Computed values

At the r2SCAN level, Ca2CoNiIn4 [Amm2] (remark: doubtful: a missing or small moment may come from starting with too little spin, or none) shows an E$_{form}$ of -0.31 eV atom⁻¹.